Computed values

Sc2PSe (space group Pmmn) (-0.75% biaxial strain in the (001) plane) was studied in PET-OMat-S (machine-learned potential), where its total energy per atom referenced to zero strain equals 1.235 meV atom⁻¹ and its average in-plane stress (σxx + σyy)/2 (tensile > 0) equals -1.353 GPa.